Computed values

a-Y0.6Ti0.4O1.7/GaN interface / DFT (r2SCAN) (remark: a learned potential made the glass) / mass density of the insulator 4.413 g/cm³ / insulator's high-frequency relative permittivity ε∞ 4.083
Pd(001) on ZrN(110) (rock salt structure) / r2SCAN+rVV10 (remark: this method failed its lab check) / W_sep 3.97 J m⁻² / work of adhesion (lesser of the work of separation and twice the metal surface energy) 3.97 J m⁻² / Young–Dupré contact angle 27 °